Simulation summary

[r²SCAN] GePZr4 (No. 124), (001)-oriented surface, top layer half a plane of GeP, then 4 Zr: surface energy per unit area = 1.93 J/m2